DFT results

We ran DFT-r2SCAN on a Pb-for-Zn substitution in chalcopyrite zinc tin arsenide (space group I-42d, #122) (1 out of 8) and found that its lattice constant a is 5.945 Å, its lattice constant c is 11.89 Å, its mean distance from the doped site to its 4 nearest neighbours is 2.808 Å and its change in volume per atom is 3.855 %. We ran DFT-r2SCAN on a Zn-for-Ga substitution (next to 4 As) in ordered GaAs0.8Sb0.2 (space group I-4, #82) (1 out of 20) and found that its lattice constant a is 9.096 Å, its lattice constant c is 5.752 Å, its mean distance from the doped site to its 4 nearest neighbours is 2.453 Å and its change in volume per atom is -0.224 %. We ran DFT-r2SCAN on Mg7Sc (space group I4/mmm, #139) and found that its lattice constant a is 4.506 Å and its lattice constant c is 17.92 Å. When a sheet of GeS is calculated with DFT-HSE06, the lattice constant a is 3.449 Å and the height between the outermost atoms is 1.338 Å. We ran DFT-r2SCAN on Al2AsSb (space group Pm) and found that its lattice constant a is 7.260 Å, its lattice constant b is 4.195 Å and its lattice constant c is 10.28 Å. We ran DFT-r2SCAN on Y2Ni2Cu3 (space group C2/m) and found that its lattice constant a is 9.600 Å, its lattice constant b is 4.019 Å, its lattice constant c is 6.308 Å, its density is 7.164 g/cm³, its mean distance to the nearest neighbour is 2.560 Å and its β of the conventional cell is 112.3 °. We ran DFT-r2SCAN on an Ag-for-W substitution in wolframite-type magnesium tungsten oxide (1 out of 4) and found that its lattice constant a is 4.657 Å, its lattice constant b is 5.660 Å, its lattice constant c is 5.004 Å, its mean distance from the doped site to its 6 nearest neighbours is 1.993 Å and its change in volume per atom is 0.563 %. When Ta substituting for Zr in Mg2ZrTiN4 (space group P2/m) (1 in 4) is calculated with DFT-r2SCAN, the lattice constant a is 5.363 Å, the lattice constant b is 3.101 Å, the lattice constant c is 5.356 Å, the mean distance from the doped site to its 6 nearest neighbours is 2.112 Å and the change in volume per atom is -1.300 %. When In2Ga3AlAs6 (space group P2) is calculated with DFT-r2SCAN, the lattice constant a is 5.808 Å, the lattice constant b is 5.833 Å and the lattice constant c is 9.183 Å. When lutetium orthovanadate (space group P2/c, #13) is calculated with DFT-PBEsol, the lattice constant a is 4.852 Å, the lattice constant b is 5.273 Å, the lattice constant c is 5.102 Å, the density is 7.431 g/cm³, the mean distance to the nearest neighbour is 1.844 Å and the β of the conventional cell is 96.95 °. In experiments on LuVO4 (zircon type, I41/amd), the density is 6.23 g/cm³. When a Sb-for-Bi substitution (3-fold site) in HP-bismuth(III) oxide (1 out of 16) is calculated with DFT-r2SCAN, the lattice constant a is 7.801 Å, the lattice constant c is 6.070 Å, the mean distance from the doped site to its 3 nearest neighbours is 1.995 Å and the change in volume per atom is -0.307 %. When a Cd-for-Te substitution (6-fold site) in Te4O9 (space group R-3, #148) (1 out of 8) is calculated with r²SCAN+D3(BJ), the lattice constant a is 9.479 Å, the lattice constant c is 13.92 Å, the mean distance from the doped site to its 6 nearest neighbours is 2.245 Å and the change in volume per atom is -0.487 %. We ran DFT-r2SCAN on a Te-for-As substitution (site 5 of 6) in ordered GaP0.25As0.75 (space group Pm, #6) (1 out of 12) and found that its lattice constant a is 6.900 Å, its lattice constant b is 4.025 Å, its lattice constant c is 13.24 Å, its mean distance from the doped site to its 4 nearest neighbours is 2.673 Å and its change in volume per atom is 2.443 %. When Nb6Mo5Ti (space group Immm) is calculated with DFT-r2SCAN, the lattice constant a is 4.555 Å, the lattice constant b is 6.463 Å, the lattice constant c is 13.69 Å, the density is 8.942 g/cm³, the mean distance to the nearest neighbour is 2.777 Å and the mean distance from Mo to its 8 nearest neighbours is 2.789 Å. We ran DFT-r2SCAN on indium(III) arsenide (space group P42/mnm, #136) and found that its lattice constant a is 7.452 Å and its lattice constant c is 4.327 Å. When Zr2AlSi2 (space group P-1, #2) is calculated with DFT-r2SCAN, the lattice constant a is 5.234 Å, the lattice constant b is 5.326 Å and the lattice constant c is 7.253 Å. When CaPtPdIn (space group F-43m, #216) is calculated with DFT-r2SCAN, the lattice constant a is 6.715 Å, the density is 10.01 g/cm³, the mean distance to the nearest neighbour is 2.908 Å and the shortest distance between two atoms is 2.908 Å. We ran DFT-r2SCAN on an In-for-Mg substitution in alpha-magnesium sesquicarbide (1 out of 16) and found that its lattice constant a is 5.299 Å, its lattice constant b is 6.436 Å, its lattice constant c is 3.722 Å, its mean distance from the doped site to its 5 nearest neighbours is 2.365 Å and its change in volume per atom is 1.328 %. We ran r²SCAN+D3(BJ) on P substituting for S (site 6 of 8) in Ta2WVS8 (space group P3m1) (1 in 24) and found that its lattice constant a is 3.260 Å, its lattice constant c is 24.32 Å, its mean distance from the doped site to its 3 nearest neighbours is 2.421 Å and its change in volume per atom is 0.026 %. When a Ga-for-Sn substitution in SnGe2Si9 (space group Cm, #8) (1 out of 4) is calculated with DFT-r2SCAN, the lattice constant a is 17.15 Å, the lattice constant b is 3.915 Å, the lattice constant c is 7.857 Å, the mean distance from the doped site to its 4 nearest neighbours is 2.392 Å and the change in volume per atom is -1.027 %. When a B-for-N substitution (3-fold site) in hexagonal ditungsten trinitride (1 out of 24) is calculated with r²SCAN+rVV10, the lattice constant a is 2.866 Å, the lattice constant c is 15.56 Å, the mean distance from the doped site to its 3 nearest neighbours is 1.544 Å and the change in volume per atom is -0.397 %. We ran DFT-r2SCAN on Pb substituting for Na in NaHF2 (space group R-3m) (1 in 8) (remark: doubtful) and found that its lattice constant a is 3.604 Å. When Cs2LuAgBr6 (space group Fm-3m, #225) is calculated with DFT-r2SCAN, the lattice constant a is 11.18 Å. When Au2Ag5Zn4 (space group Cm, #8) is calculated with DFT-r2SCAN, the lattice constant a is 9.128 Å, the lattice constant b is 12.28 Å and the lattice constant c is 9.665 Å.